Computed values

r2SCAN meta-GGA run on Rb2LiAsO4 in #36 (remark: without LO-TO splitting) finished: maximum zone-center phonon frequency (no LO-TO splitting) = 862 1/cm
r2SCAN + spin-orbit coupling run on ReGaSi in #129, conduction-band electrons (remark: The undoped crystal's own electrons and holes change the coefficient by 10 μV/K or more up to 10¹⁸ per cm³ at 300 K, up to 10¹⁹ at 600 K and up to 10²⁰ at 900 K, and the second set's often at heavier doping and lower temperature too. Those values hang on the gap, and on giving electrons and holes the same relaxation time. HSE06 gives these bands a gap of 0.63 eV) finished: peak τ-scaled power factor σS²/τ at 300 K = 18 ×10¹⁰ W/(m K² s), peak τ-scaled power factor σS²/τ at 600 K = 51 ×10¹⁰ W/(m K² s), peak τ-scaled power factor σS²/τ at 900 K = 85 ×10¹⁰ W/(m K² s)